crystal & space group & case & theory & total energy per atom referenced to zero strain [meV/atom] & uniaxial stress (tension positive) [GPa] \\
\hline
Sc3NSe3 & P-62m & -1.5% uniaxial strain along [11-20] & CHGNet 0.3.0 (machine-learned potential) & 0.981 & -1.043 \\